DFT results

HSE06 run on HfCo2B2 in I4/mmm, C substituting for B, 1 in 10 finished: DOS within ~0.4 eV of E_F = 0.231 states/eV per atom
HSE06 run on TaPd in P4/nmm, substitutional Mo on the Pd site, on 1 of 16 sublattice sites finished: DOS within ~0.4 eV of E_F = 0.405 states/eV per atom
r²SCAN+rVV10 run on LiMn₃S₄F₂ in P3̄m1 finished: DOS within ~0.4 eV of E_F = 0.260 states/eV per atom, spin polarization near the Fermi level = 92.78 %, largest local magnetic moment (spin contribution) = 4.314 Bohr magnetons
GFN1-xTB (tight binding) run on NbMo3S7Se in Pm, neutral Se-on-Mo antisite (next to 6 S), 24-atom cell finished: DOS within ~0.4 eV of E_F = 0.295 states/eV per atom
HSE06 run on FeTi₂Si₂ in C2/m (remark: doubtful: the average over energy may be far from the value at the Fermi level itself, and can even change the other way) finished: DOS within ~0.4 eV of E_F = 0.338 states/eV per atom
HISS run on La₆Ge₃I₅ in P1̄, substitutional Te on the I site (site 2 of 3), on 1 of 10 sublattice sites finished: DOS within ~0.4 eV of E_F = 0.149 states/eV per atom
v2-sregTM run on Ta₂Co in I4/mcm finished: DOS within ~0.4 eV of E_F = 0.911 states/eV per atom
TM run on Ir3Pt in I4/mmm, neutral C interstitial, 32-atom cell finished: DOS within ~0.4 eV of E_F = 1.069 states/eV per atom
PBEsol run on PdNi2Si3 in P4mm, Sn substituting for Si (site 1 of 6), 1 in 24 finished: DOS within ~0.4 eV of E_F = 0.308 states/eV per atom
vdW-DF-cx run on Rh2AgZn3 in P4/mmm, neutral Ag-on-Rh antisite, 24-atom cell finished: DOS within ~0.4 eV of E_F = 0.286 states/eV per atom
r²SCAN+rVV10 run on V₃Mn₂Al₂ in R3̄m, neutral Al-site vacancy, 28-atom simulation cell (remark: doubtful) finished: DOS within ~0.4 eV of E_F = 0.617 states/eV per atom, largest local magnetic moment (spin contribution) = 3.087 Bohr magnetons
r2SCAN run on K4W2OCl10 in I4/mmm, neutral K vacancy (10-fold site), 34-atom cell finished: DOS within ~0.4 eV of E_F = 0.627 states/eV per atom
SCAN+rVV10 run on Al₈Ge in I4/mmm, neutral Al-site vacancy (next to 11 Al and 1 Ge), 27-atom simulation cell (remark: doubtful) finished: DOS within ~0.4 eV of E_F = 0.400 states/eV per atom
HISS run on Sr3Ti2AlO9 in P-3m1, W substituting for Ti, 1 in 6 finished: DOS within ~0.4 eV of E_F = 0.207 states/eV per atom
SOGGA run on Sr₃Al₁₁ in C2/m, substitutional Ga on the Al site (12-fold site), on 1 of 22 sublattice sites finished: DOS within ~0.4 eV of E_F = 0.383 states/eV per atom
r²SCAN+SOC run on β-MoGe₂, substitutional Pb on the Mo site, 11.1% Pb doping finished: DOS within ~0.4 eV of E_F = 0.302 states/eV per atom